First-principles data

[transition-state theory with Eckart tunneling on ωB97M-V//ωB97X-D3(BJ)] InCl₃ + SiH₄ → In(SiH₃)Cl₂ + HCl (silylation, gas phase) (remark: not checked against measurements): high-pressure-limit log₁₀(reaction efficiency per collision) at 100 °C = -23.0, high-pressure-limit log₁₀(reaction efficiency per collision) at 200 °C = -18.9, high-pressure-limit log₁₀(reaction efficiency per collision) at 300 °C = -16.1, high-pressure-limit log₁₀(reaction efficiency per collision) at 400 °C = -14.2
[DD-PBE0] molecular O₂ trapped interstitially in an amorphous In/Ga/Zn oxide, In:Ga:Zn = 2:1:2, at a site beside a void where it rests at charge 0 as a triplet O2 molecule, with O bonded to no metal, and O bonded to Zn at 2.32 Å, Fermi level at the conduction band minimum, against O2 gas (remark: a learned potential made the glass; not checked against measurements, and a related check on crystals missed; without dispersion; one site in one model): E^f (q = 0) = 1.40 eV, E^f (q = -2) = -0.57 eV